PBEsol0 predicts that a neutral V_{Nb} center in NbS₂F₂ [P1̄, No. 2] (30-atom supercell) has a computed gap between filled and empty levels of 1.842 eV, a net spin moment of the cell of 1 μB and a largest spin moment on one atom of 0.312 μB.

DFT-PBEsol predicts that a (001) slab of HoAu₂ [I4/mmm, No. 139] (slab thickness = 4.5 Å) (remark: doubtful) has a mean distance to the nearest neighbour of 3.026 Å and a shortest distance between two atoms of 3.026 Å.